First-principles data

- BaRhO₆I (space group P312), neutral H interstitial (Hᵢ), 27-atom cell, chemical potentials of the pure elements: TM (remark: doubtful: it includes the strain energy of another functional's geometry) defect formation enthalpy ΔHf 0.28 eV
- Na₂ZrF₆ (space group P-31m), neutral Zr self-interstitial (Zrᵢ), 27-atom cell, chemical potentials of the pure elements: DFT-PBEsol defect formation enthalpy ΔHf 3.78 eV